{"formula": "L21 InAu2Th", "case": "(110)-oriented surface, thickness t = 12.5 Å", "xc": "DFT (PBEsol)", "surface energy γ [J/m2]": 1.1}
{"formula": "GaInPSb", "sg": "Cm, no. 8", "case": "(010)-oriented surface, thickness t = 4.2 Å", "xc": "PET-MAD-S 1.6+D3(BJ) (machine-learned potential)", "surface energy γ [J/m2]": 0.6}
{"formula": "Bi2Mn2Ca", "sg": "P21/m, no. 11", "case": "(010)-oriented surface, thickness t = 6.1 Å", "xc": "hybrid DFT (HSE06)", "remark": "not the ground state; doubtful: it includes the strain energy of another functional's geometry", "surface energy γ [J/m2]": 0.7}
{"formula": "Ga2Rh2Sr", "sg": "Fddd, no. 70", "case": "(010)-oriented surface, thickness t = 7.8 Å", "xc": "GAM", "surface energy γ [J/m2]": 1.0}
{"formula": "Cu6NiCo", "sg": "R3m, no. 160", "case": "(11-20)-oriented surface, thickness t = 5.0 Å", "xc": "PET-OMat-S (machine-learned potential)", "surface energy γ [J/m2]": 1.9}
{"formula": "Y2Sb", "sg": "P4/nmm", "case": "(101) surface, 11.7 Å film", "xc": "hybrid DFT (HSE06)", "remark": "doubtful: it includes the strain energy of another functional's geometry", "surface energy γ [J/m2]": 1.3}
{"formula": "MoHfN2", "sg": "Pnma, no. 62", "case": "(010)-oriented surface, thickness t = 6.0 Å", "xc": "hybrid DFT (HSE06)", "remark": "doubtful: it includes the strain energy of another functional's geometry", "surface energy γ [J/m2]": 2.4}
{"formula": "GaZn8Au6", "sg": "R-3, no. 148", "case": "(0001)-oriented surface, thickness t = 10.7 Å", "xc": "r2SCAN+SOC", "surface energy γ [J/m2]": 1.1}
{"formula": "IrF4", "sg": "Fdd2, no. 43", "case": "(010)-oriented surface, thickness t = 14.3 Å", "xc": "DFT (PBEsol)", "surface energy γ [J/m2]": 0.6}
{"formula": "Au8Ga3Sn2", "sg": "C2/m", "case": "(100) surface, 20.0 Å film", "xc": "DFT (PBEsol)", "surface energy γ [J/m2]": 0.8}
{"formula": "Nb3ZrN4", "sg": "P-6m2, no. 187", "case": "(11-20)-oriented surface, thickness t = 7.5 Å", "xc": "hybrid DFT (HSE06)", "remark": "doubtful: it includes the strain energy of another functional's geometry", "surface energy γ [J/m2]": 2.7}
{"formula": "CuRh3", "sg": "R-3m, no. 166", "case": "(11-20)-oriented surface, thickness t = 6.7 Å", "xc": "hybrid DFT (HSE06)", "remark": "doubtful: it includes the strain energy of another functional's geometry", "surface energy γ [J/m2]": 2.3}
{"formula": "PtSrAs", "sg": "P-6m2, no. 187", "case": "(11-20)-oriented surface, thickness t = 6.4 Å", "xc": "DFT (PBEsol)", "surface energy γ [J/m2]": 1.1}
{"formula": "Cu3Ag2Pt", "sg": "Pmmm, no. 47", "case": "(110)-oriented surface, thickness t = 4.4 Å", "xc": "EAM (force field)", "surface energy γ [J/m2]": 1.3}
{"formula": "CuAu2Ta", "sg": "P4mm, no. 99", "case": "(110)-oriented surface, thickness t = 8.1 Å", "xc": "MS-PBEl", "remark": "doubtful: it includes the strain energy of another functional's geometry", "surface energy γ [J/m2]": 1.7}
{"formula": "LaSbO4", "sg": "I41/a, no. 88", "case": "(001)-oriented surface, thickness t = 11.6 Å", "xc": "DFT (r2SCAN)", "surface energy γ [J/m2]": 0.9}
{"formula": "NbEuNaKO5", "sg": "P4/nmm, no. 129", "case": "(100)-oriented surface, thickness t = 5.6 Å", "xc": "HSEsol", "remark": "doubtful: it includes the strain energy of another functional's geometry", "surface energy γ [J/m2]": 0.8}
{"formula": "Ga2InBAs4", "sg": "Cm, no. 8", "case": "(010)-oriented surface, thickness t = 5.9 Å", "xc": "DFT (PBEsol)", "surface energy γ [J/m2]": 0.6}
{"formula": "Cu5AgNi2", "sg": "Pmm2, no. 25", "case": "(110)-oriented surface, thickness t = 10.4 Å", "xc": "DFT (PBEsol)", "surface energy γ [J/m2]": 1.6}
{"formula": "In6Ni3Pd", "sg": "P3m1, no. 156", "case": "(11-20)-oriented surface, thickness t = 8.8 Å", "xc": "DFT (PBEsol)", "surface energy γ [J/m2]": 1.1}
{"formula": "BiIn5Ag2Ni2", "sg": "P3m1, no. 156", "case": "(11-20)-oriented surface, thickness t = 9.0 Å", "xc": "hybrid DFT (HSE06)", "remark": "doubtful: it includes the strain energy of another functional's geometry", "surface energy γ [J/m2]": 0.5}
{"formula": "In2Au3Pd2", "sg": "C2/m, no. 12", "case": "(100)-oriented surface, thickness t = 8.6 Å", "xc": "vdW-DF-C09", "remark": "doubtful: it includes the strain energy of another functional's geometry", "surface energy γ [J/m2]": 1.7}
{"formula": "Ni2Pt3Co", "sg": "Cmmm, no. 65", "case": "(010)-oriented surface, thickness t = 11.4 Å", "xc": "PET-OMat-S (machine-learned potential)", "surface energy γ [J/m2]": 2.2}
{"formula": "PdFeP", "sg": "P4/nmm, no. 129", "case": "(100)-oriented surface, thickness t = 5.4 Å", "xc": "DFT (LDA)", "remark": "doubtful: it includes the strain energy of another functional's geometry", "surface energy γ [J/m2]": 2.3}